Calculated properties

We ran r²SCAN on Fe₂ThGe₂ (space group I4/mmm, No. 139) and found that its ΔEf is -0.43 eV atom⁻¹.
When tricalcium tellurate (space group R-3, No. 148) is calculated with HSE, the ΔEf is -2.45 eV atom⁻¹.
When CrNa₄O₄ (space group P-1, No. 2) is calculated with r²SCAN, the ΔEf is -1.91 eV atom⁻¹.
We ran r²SCAN on Ni₄Ca₃B₄N₃ (space group I4/mmm, No. 139) and found that its ΔEf is -0.88 eV atom⁻¹.
We ran r2SCAN+rVV10 on GaAlAsP (space group Pmm2) and found that its ΔEf is -0.56 eV atom⁻¹.
We ran r²SCAN on Th₂CN (space group R-3m, No. 166) and found that its ΔEf is -1.10 eV atom⁻¹.
When cadmium metaniobate (space group Pbcn, No. 60) is calculated with r²SCAN, the ΔEf is -2.61 eV atom⁻¹.
When ThSi2 (space group I41/amd) is calculated with r²SCAN, the ΔEf is -0.61 eV atom⁻¹. Experimentally, it has a formation enthalpy of -42 kcal/mol, or -0.607 eV/atom (Cc (tetragonal, α), 298 K).
We ran r2SCAN+rVV10 on BiPbAgTe₃ (space group P3m1, No. 156) and found that its ΔEf is -0.27 eV atom⁻¹.
When UCr₂O₆ (space group P-31m, No. 162) is calculated with r²SCAN, the ΔEf is -2.81 eV atom⁻¹.
We ran r2SCAN+U on NiNaIO₆ (space group P312, No. 149) and found that its ΔEf is -0.84 eV atom⁻¹.
When DyTl₃Se₃ (space group P2₁/m, No. 11) is calculated with r²SCAN, the ΔEf is -1.12 eV atom⁻¹.
When Mn4Co3 (space group I4/mmm) is calculated with r²SCAN, the ΔEf is -0.15 eV atom⁻¹.
We ran HSE on U₃Sr₄BaO₁₄ (space group Cmce, No. 64) and found that its ΔEf is -3.33 eV atom⁻¹.
When RuSn₇Ag₁₆Te₈S₁₆ (space group P1, No. 1) is calculated with r2SCAN+rVV10, the ΔEf is -0.21 eV atom⁻¹.
We ran r²SCAN on Al₆MnTa₆ (space group R-3m, No. 166) and found that its ΔEf is -0.33 eV atom⁻¹.